Simulation summary

TaNi4Al3 [P4/mmm] / PBEsol (remark: without LO-TO splitting) / highest-frequency Γ mode without LO–TO splitting 350 cm^-1